Calculated properties

CoHMnO4 (Pm) by r2SCAN+rVV10 -> ΔH_f -1.60 eV/atom
InO3Tm (R32) by r2SCAN meta-GGA -> ΔH_f -2.87 eV/atom